{"compound": "InGaZnO₄ (amorphous)", "system": "Ga atom (bonded to 4 O; 3.60 Å from the defect) at an O vacancy (charge +2; the missing O was bonded to 2 In and 1 Zn; nearest metals In at 2.0 Å, In at 2.1 Å, Zn at 2.8 Å, Zn at 3.5 Å and Ga at 3.6 Å)", "method": "r2SCAN", "remark": "such values missed their lab check; a learned potential made the glass; includes a lasting rearrangement of the glass; the sign means little, as η is near 1", "quadrupole coupling C_Q of ⁷¹Ga [MHz]": 14.2, "field-gradient asymmetry η": 0.92}